Calculated properties

crystal & symmetry & system & functional & remark & result \\
\hline
ferroelectric orthorhombic HfO$_2$ & - & Ru$_\text{Hf}$ defect, under the most favourable growth conditions for the dopant, Δμ_Ru = 0 eV and Δμ_Hf = -7.76 eV relative to the elemental phases & r2SCAN with HSE06 band edges & not converged with the cell's size; not checked against measurements & formation energy with Fermi level at valence band top (charge +4) -1.92 eV \\
antipolar orthorhombic (Pbca) HfO2 with Sc on 6.25% of the cation sites and Ta on 6.25% of the cation sites & - & stress-free, one quasi-random Hf28Sc2Ta2O64 cell & r2SCAN+rVV10 & - & volume per cation site 32.67 Å³ \\
monoclinic (P21/c) ZrO2 with Y on 6.25% of the cation sites, Ti on 3.12% of the cation sites and compensating vacancies on 1.56% of the O sites & - & stress-free, one quasi-random Zr29Y2TiO63 cell & HSE06 on r2SCAN+rVV10 geometries & not checked against measurements & energy relative to the polar Pca21 phase -60.4 meV per formula unit \\
short-circuited SrRuO$_3$/KNbO$_3$/SrRuO$_3$ (001) capacitor with a tetragonal P4mm film and RuO$_2$-terminated electrodes & - & KO-terminated film of 17 cation planes, cubic perovskite SrRuO$_3$ electrodes coherently strained to the film, sharp interfaces, monodomain & r2SCAN+rVV10 & not checked against measurements & out-of-plane polarization in the film's middle as a share of the bulk's 70 % \\
zinc blende SiC & - & N$_\text{i}$ defect, 3C polytype, charge 0, spin 1/2, about C2v symmetry, nucleus: Si with 1 N at 1.70 Å and 3 C at 1.85 to 1.90 Å, 2.52 Å from the atom with the most spin, mean of 2 alike & HSE06 & - & net spin on the atom (in its Voronoi cell) 0.021 electrons; net s spin on the atom (in its PAW sphere) 0.008 electrons; net p spin on the atom (in its PAW sphere) 0.009 electrons; net d spin on the atom (in its PAW sphere) 0.006 electrons \\
amorphous In-Ga oxide (In:Ga = 1:1) & - & O atom (bonded to 2 In and 1 Ga; 2.73 Å from the defect) at interstitial H (charge -1; as H on metal; nearest metals In at 1.9 Å, In at 2.0 Å, Ga at 2.6 Å, In at 2.9 Å and Ga at 3.4 Å) & r2SCAN & not checked against measurements; a learned potential made the glass; usually not the lowest form at this charge; includes a lasting rearrangement of the glass; without the cell's charged background, about 0.2 eV higher per unit of positive charge; with the core hole its sign may differ & initial-state O 1s binding-energy shift (relative to its element's mean in the defect-free film) -0.35 eV; initial-state O 1s binding-energy shift (relative to the same atom without the defect) -0.16 eV \\
adsorbate-free Co(0001) & - & C atom (in CH3; bonded to 3 H, and to 3 Co of the surface; one of 2 alike) of reacted Pt(MeCp)Me3 (split into C7H10Pt (on Co) and 2 × CH3 (on Co)), adsorbed at a surface density of 1.19 × 10¹⁴ per cm² & r2SCAN on r2SCAN+rVV10 geometries & other products may be lower & Bader charge of C (ground state) -0.50 e; Bader charge of C (with the core hole, counting its charge) -1.24 e; adsorbate's gain of Bader electrons with the core hole (which overstates the charge transfer) 0.78; range of the initial-state C 1s shifts over the like atoms (highest less lowest) 0.26 eV \\
the Σ41 (443)[1-10] symmetric tilt grain boundary in fcc Cu & - & - & r2SCAN & not checked against measurements; a lower structure may exist; may depend on the cell's size & work of separation 2.77 J/m² \\
the reaction CH3O* → CH3* + O* on Si-terminated tetragonal MoSi2(112) & - & - & rev-vdW-DF2 & this method missed its lab check & activation barrier from the adsorbed reactant 2.00 eV \\
adsorbate-free Ru(0001) & - & Cl atom (in Cl3Hf; bonded to Hf) of the adsorbed product of the step HfCl4 → HfCl3* + Cl*, adsorbed at a surface density of 0.99 × 10¹⁴ per cm² & RPBE ΔSCF on r2SCAN+rVV10 geometries & its lab check passed, but had no case like this; the product may have lower forms & core-level Cl 2p3/2 binding energy (from the Fermi level, calibrated to one measured line) 198.75 eV \\
dissociation of adsorbed AlClI$_3$ into AlI$_3$* and Cl* on Al-terminated θ-CuAl$_2$(001) & - & - & RPBE//rev-vdW-DF2 & this method puts whole depositions too far uphill; an adsorbate has partly split & reaction energy (each species adsorbed separately) -0.39 eV \\
Pca2_1 Hf$_{0.5}$Zr$_{0.5}$O$_2$ (100) slab in vacuum (6 cation layers) & - & peroxide-forming O adatoms at a coverage of 2 per 26 Å² on each side, polar axis along [001], Hf and Zr on alternating planes & one-shot HSE06 on r2SCAN+rVV10 orbitals and geometries & this method missed its lab check; the k-mesh can miss a band edge & ionisation energy (from the bulk band edge, polarization's positive face) 9.72 eV; ionisation energy (from the bulk band edge, polarization's negative face) 9.87 eV \\
the gas-phase reaction Pt(MeCp)(CH3)3 → Pt(MeCp)(CH3)2 + CH3 & - & - & a collision-limit estimate on ωB97M(2)//PBE0-D3(BJ) with Lindemann falloff & not checked against measurements & log10 of an upper bound on the rate constant in s⁻¹ (300 °C, in 100 Pa of N2) -2.1 \\
*CH$_3$I → *CH$_3$ + *I on the Hf/N-terminated HfN(100) facet & - & - & harmonic transition-state theory on rev-vdW-DF2 & this method missed its lab check on barriers; the program warned about an electronic state; no saddle, as the path falls straight to the products; a reactant or product has no intact minimum & log10 of the backward rate constant in s⁻¹ (300 °C, per site at unit coverages) -9.1 \\
a shorted capacitor of tetragonal (P4mm) BaTiO3 (001) between SrO-ended SrRuO3(001) electrodes & - & 17 cation planes thick, ending in TiO2, at -3% biaxial strain, cubic perovskite SrRuO3 strained to fit the film, abrupt single-domain model & PBEsol on r2SCAN+rVV10 geometries & the same calculation in HSE06 missed its lab check; sensitive to spin; carriers spilled into the film in r2SCAN+rVV10, so barriers and fields reflect a pinned band edge, not the interface & electron barrier (interface that the polarization points away from) 1.09 eV; electron barrier (interface that the polarization points toward) -0.20 eV; hole barrier (interface that the polarization points away from) 0.77 eV; hole barrier (interface that the polarization points toward) 2.07 eV \\
polar Pca2₁ phase of HfO$_2$ with 6.25 cat.% Al and 6.25 cat.% Ta & - & fully relaxed Hf$_{28}$Al$_2$Ta$_2$O$_{64}$ supercell, one special quasi-random structure & r2SCAN+rVV10 & - & effective coordination number of Al 5.6; mean bond length of Al 1.964 Å; effective coordination number of Hf 6.7; mean bond length of Hf 2.124 Å; effective coordination number of Ta 6.5; mean bond length of Ta 2.035 Å \\
InGaZnO$_4$ quenched into the amorphous state at 270 K ps⁻¹ & - & hydroxyl's O at interstitial H (charge +1) & HSE06 ΔSCF on r2SCAN geometries & a learned potential made the glass; some sites include a lasting rearrangement of the glass & scatter (1σ) of the core-level O 1s binding-energy shift (over 32 sites) 0.50 eV \\
wet chemical oxidation of the Si-Si bond in silicon (cluster model Si(SiH$_3$)$_2$(OH)-SiH$_3$) by aqueous HO$_2$⁻ & - & without extra explicit H₂O, c(etchant) = 1 mol/L, stepwise oxidation route & ωB97M-V/SMD//B3LYP-D4 & this method missed its lab check; with so few waters the separated reactants lie too high, so the etchant seems too reactive & Gibbs energy of the reactant complex relative to the separated reactants (25 °C) -28.9 kJ/mol; Gibbs energy of the first transition state relative to the separated reactants (Si-O forms and H transfer, 25 °C) 9.3 kJ/mol; Gibbs energy of the intermediate relative to the separated reactants (adduct, 25 °C) -30.2 kJ/mol; Gibbs energy of the second transition state relative to the separated reactants (Si-O forms, Si-Si breaks, O-O breaks and H transfer, 25 °C) -18.7 kJ/mol; Gibbs energy of the product complex relative to the separated reactants (25 °C) -547.8 kJ/mol \\
CH2F2 adsorbed on bare CoSi2(111), ending in a Si-Co-Si trilayer & - & coverage 0.91 per nm², intact & vdW-DF2 & not checked against measurements & adsorption energy (negative if bound) -0.19 eV \\
gaseous RuF3Cl & - & name: chlorotrifluororuthenium & ωB97M-V//ωB97X-D3(BJ) & not checked against measurements & anion vertical detachment energy 4.85 eV \\
α-Al$_2$O$_3$ & R-3c, no. 167 & N$_\text{O}$-C$_\text{O}$ associate, charge 0, spin 1/2, about C1 symmetry, nucleus: Al with 5 O at 1.86 to 2.02 Å and 1 C at 1.94 Å, 1.94 Å from the atom with the most spin & DD-PBE0 on HSE06 geometries & - & quadrupole coupling eQVzz/h of ²⁷Al -13.3 MHz; net spin on the atom (in its Voronoi cell) 0.005 electrons \\
the gas-phase reaction Se(iBu)2 → SeH(iBu) + Me2C=CH2 & - & - & ωB97M-V//PBE0-D3(BJ) & not checked against measurements & activation enthalpy at 298 K (one step) 288.6 kJ/mol; Gibbs energy of activation at 298 K and 1 bar (one step) 283 kJ/mol; Gibbs energy of activation at 500 K and 1 bar (one step) 279 kJ/mol; Gibbs energy of activation at 700 K and 1 bar (one step) 275 kJ/mol \\
zircon-type HfSiO$_4$ & - & La$_\text{Hf}$ defect, q = -1 & r2SCAN & such values missed their lab check & initial-state O 1s binding-energy shift from the perfect crystal (mean over 4 atoms 2.3 Å from the defect's centre) -0.79 eV; initial-state O 1s binding-energy shift from the perfect crystal (mean over 4 atoms 2.5 Å from the defect's centre) -0.62 eV \\
a single Ru adatom on Rh(111) & - & - & PBEsol & functionals disagree on its spin & distance to the nearest Rh atom (at its lowest site) 2.36 Å; height above the clean surface's outermost atom (at its lowest site) 1.72 Å; Bader charge (at its lowest site) 0.18 e; magnitude of its Hirshfeld spin moment (at its lowest site) 1.20 μB; energy in the hcp hollow less that in the fcc hollow -0.106 eV \\